- Lu2S3 [R-3c]: PBEsol a 6.668 angstrom, unit-cell edge length c 18.02 angstrom, ρ 6.408 g/cc, average distance from each atom to its closest neighbor 2.628 angstrom, minimum atomic pair distance r_min 2.628 angstrom [lab value: a = 6.722, c = 18.16 Å (ε, Al2O3 structure), density = 6.26 g/cm³ (corundum)]